Simulation summary

We ran MACE-MPA-0+D3(BJ) (machine-learned potential) on a substitutional As impurity at the Se site in ordered In0.5Ga0.5Se0.5Te0.5 in R3m (-2.4% biaxial strain in the (0001) plane (indexed on the ordered cell), 1 in 7) and found that its ΔE_sub is 1.22 eV.

When an ultrathin sheet of ordered WS0.5Se1.5 in Pmc21 (layer number N = 1) is calculated with HSE06@PBE, the calculated minimum vertical band gap is 2.134 eV.

We ran SevenNet-l3i5 (machine-learned potential) on PdCoFe2 in P4/mmm (remark: doubtful: it relaxed to a cell whose proportions differ from the given one's by over 8%) and found that its E_form is -0.11 eV atom⁻¹.

When a substitutional Ta impurity at the Nb site in NbVAs2Cl2 in P2/m (1 of 4 replaced) is calculated with DFT-PBEsol (remark: doubtful: the cell may not be fully relaxed), the unit-cell edge length a is 5.909 Å, the b-axis lattice constant is 3.269 Å, the c is 6.491 Å, the ⟨d⟩ from the doped site to its 6 NNs is 2.537 Å and the relative variation of the volume per atom is 0.268 %.

We ran DFT-PBE on Ga2InN3 in Cmc21 and found that its conduction-band effective mass is 0.11 m₀.

We ran DFT-PBE on ZrCuSiAs in P4/nmm and found that its calculated bandgap energy is 0.00 eV.

We ran PBE+D3(BJ) on ZrHf2S2Se4 in Cm and found that its E_form is -1.45 eV atom⁻¹.

When a neutral vacant S site in PbS in P63mc (36 atoms per supercell) is calculated with r2SCAN+rVV10, the mean outward relaxation of the nearest neighbours around the defect is -0.111 Å and the max. displacement of host atoms is 0.160 Å.